Hf (space group P63/mmc), Sc on Hf's site by r²SCAN → magnetic moment on the Sc atom 0 μB, relaxation volume ΔV_rel 1.0 Å³, shortest Sc-Hf interatomic distance 3.14 Å